Calculated properties

We ran PBE+D3(BJ) on AgO<sub>4</sub>I in I-42m (biaxially strained by +1% in the (001) plane) and found that its energy relative to the unstrained structure is 0.485 meV/atom and its avg. in-plane stress (+ = tension) is 0.629 GPa.
We ran PET-OMAD-S+D3(BJ) (machine-learned potential) on Sb2Te3 in R-3m (+1.5% uniaxial strain along [11-20]) and found that its energy relative to the unstrained structure is 0.630 meV/atom and its tension-positive uniaxial stress is 0.435 GPa.
When pyrochlore gadolinium stannate ((001) in-plane biaxial strain of -4.5%, no out-of-plane cell relaxation) is calculated with PET-OMat-S (machine-learned potential), the energy relative to the unstrained structure is 73.06 meV/atom and the avg. in-plane stress (+ = tension) is -21.31 GPa.
We ran SevenNet-0 (machine-learned potential) on Pb<sub>2</sub>FeNbO<sub>6</sub> in P4/mmm (biaxially strained by +1% in the (100) plane) and found that its energy relative to the unstrained structure is 2.168 meV/atom and its avg. in-plane stress (+ = tension) is 2.560 GPa.
When CsAg<sub>3</sub>O<sub>2</sub> in P-3m1 (biaxially strained by -1.6% in the (0001) plane) is calculated with PBE, the energy relative to the unstrained structure is 1.872 meV/atom and the avg. in-plane stress (+ = tension) is -0.655 GPa.
We ran Vashishta (force field) on 4H-carborundum (biaxially strained by -4.5% in the (0001) plane) and found that its energy relative to the unstrained structure is 68.14 meV/atom and its avg. in-plane stress (+ = tension) is -25.99 GPa.
We ran rev-vdW-DF2 on β-tin(II) sulfide (+1.6% strain along the [001] axis, no transverse cell relaxation) and found that its energy relative to the unstrained structure is 1.501 meV/atom and its tension-positive uniaxial stress is 1.329 GPa.
When lanthanum copper oxyselenide in P4/nmm (biaxially strained by -2% in the (110) plane) is calculated with PBE, the energy relative to the unstrained structure is 6.378 meV/atom.
We ran PET-OMAD-S (machine-learned potential) on AuSn<sub>4</sub> in Ccce ([001] axis strained uniaxially by +1.2%) and found that its energy relative to the unstrained structure is 0.586 meV/atom and its tension-positive uniaxial stress is 0.627 GPa.
We ran LDA on MgZnO<sub>2</sub> in P3m1 (biaxially strained by +1% in the (11-20) plane) and found that its energy relative to the unstrained structure is 1.114 meV/atom and its avg. in-plane stress (+ = tension) is 1.593 GPa.
When bismuth(III) telluride in R-3m ((0001) in-plane biaxial strain of -2.25%, no out-of-plane cell relaxation) is calculated with GFN1-xTB (tight binding), the energy relative to the unstrained structure is 14.40 meV/atom and the avg. in-plane stress (+ = tension) is -3.660 GPa.
When ScTe in P63/mmc (+3% uniaxial strain along [0001], other dimensions held) is calculated with AM05, the energy relative to the unstrained structure is 6.704 meV/atom and the tension-positive uniaxial stress is 2.833 GPa.
We ran PET-MAD-S 1.6 (machine-learned potential) on ScVSi<sub>2</sub> in Pmn2<sub>1</sub> (biaxially strained by +2% in the (001) plane) and found that its energy relative to the unstrained structure is 10.18 meV/atom and its avg. in-plane stress (+ = tension) is 5.138 GPa.
We ran rVV10 on cubic tungstic oxide (biaxially strained by -0.75% in the (110) plane) and found that its energy relative to the unstrained structure is 2.516 meV/atom and its avg. in-plane stress (+ = tension) is -3.243 GPa.
When Sc<sub>5</sub>AlN<sub>6</sub> in C2/m ([100] axis strained uniaxially by -1%) is calculated with MACE-MPA-0 (machine-learned potential), the energy relative to the unstrained structure is 1.258 meV/atom and the tension-positive uniaxial stress is -3.692 GPa.
When Hf<sub>4</sub>CN<sub>3</sub> in Pm-3m (biaxially strained by +1% in the (001) plane) is calculated with PET-MAD-S 1.6 (machine-learned potential), the energy relative to the unstrained structure is 4.302 meV/atom and the avg. in-plane stress (+ = tension) is 5.614 GPa.
When Ge<sub>3</sub>Si<sub>3</sub>N<sub>8</sub> in Cc (biaxially strained by +1.5% in the (001) plane) is calculated with PBE, the energy relative to the unstrained structure is 6.396 meV/atom and the avg. in-plane stress (+ = tension) is 5.762 GPa.
We ran MEAM (force field) on rock-salt TiN in Fm-3m (+1% biaxial strain in the (110) plane) and found that its energy relative to the unstrained structure is 3.362 meV/atom and its avg. in-plane stress (+ = tension) is 5.565 GPa.
When a sheet of BiSbSe3 (+1% uniaxial strain along a shortest lattice vector) is calculated with PBEsol, the energy relative to the unstrained structure is 0.484 meV/atom and the uniaxial membrane stress (negative in compression) is 0.630 N/m.
We ran PBE on ZrTi<sub>3</sub>O<sub>8</sub> in Cm (biaxially strained by +2.4% in the (100) plane) and found that its energy relative to the unstrained structure is 10.34 meV/atom and its avg. in-plane stress (+ = tension) is 5.131 GPa.
We ran Tersoff (force field) on SiGe<sub>9</sub> in Imm2 ((100) in-plane biaxial strain of -1.5%, no out-of-plane cell relaxation) and found that its energy relative to the unstrained structure is 6.397 meV/atom and its avg. in-plane stress (+ = tension) is -3.166 GPa.
We ran PET-OMAD-S (machine-learned potential) on WReO6 in P4/mmm (+3% uniaxial strain along [001], other dimensions held) and found that its energy relative to the unstrained structure is 21.34 meV/atom and its tension-positive uniaxial stress is 16.11 GPa.
When CoZnAsBr in R3m ((0001) in-plane biaxial strain of +2.4%, no out-of-plane cell relaxation) is calculated with PET-MAD-S 1.6 (machine-learned potential), the energy relative to the unstrained structure is 7.574 meV/atom and the avg. in-plane stress (+ = tension) is 2.421 GPa.
When LiLaSb2O7 in I-4m2 (-1.5% biaxial strain in the (001) plane) is calculated with LDA, the energy relative to the unstrained structure is 3.432 meV/atom and the avg. in-plane stress (+ = tension) is -2.585 GPa.